DFT results

c-silicon, (Zn_Si + Niᵢ) complex, charge 0, spin 1, about C3v symmetry, nucleus: Si with 4 Si at 2.35 to 2.37 Å, 4.3 Å from the atom with the most spin, mean of 6 alike
functional: PBEsol on HSE06 geometries
remark: the ground state is unsure; the isotropic part lacks core polarization
A_iso(²⁹Si): -3.62 MHz
anisotropic ²⁹Si hyperfine constant b (A∥ = a + 2b): -1.41 MHz

4H-SiC (P63mc), B on Si's site next to Mg on Si's site, 4H polytype, charge -1, spin 1, on the quasi-cubic site of Si and the quasi-cubic site of Si, about C1 symmetry, nucleus: Si with 4 C at 1.88 to 1.90 Å, 1.88 Å from the atom with the most spin
functional: HSE06
remark: the ground state is unsure; the isotropic part lacks core polarization
A_iso(²⁹Si): 17.0 MHz
anisotropic ²⁹Si hyperfine constant b (A∥ = a + 2b): -0.37 MHz

beta-silicon nitride (P6₃/m, hexagonal), Re_Si, charge 0, spin 1/2, about Cs symmetry, nucleus: Si with 4 N at 1.69 to 1.74 Å, 3.03 Å from the atom with the most spin, mean of 2 alike
functional: HSE06
remark: the isotropic part lacks core polarization
A_iso(²⁹Si): 3.90 MHz
anisotropic ²⁹Si hyperfine constant b (A∥ = a + 2b): -0.66 MHz